Calculated properties

Ga5P3Se2S (Pmm2)
functional: r²SCAN
bulk modulus divided by modulus of rigidity: 1.66
longitudinal wave speed c_L: 5.03 km/s
transverse sound velocity: 2.91 km/s
mean sound velocity v_m: 3.23 km/s
Θ_D: 343 K
amorphous limit of the lattice thermal conductivity: 0.77 W m-1 K-1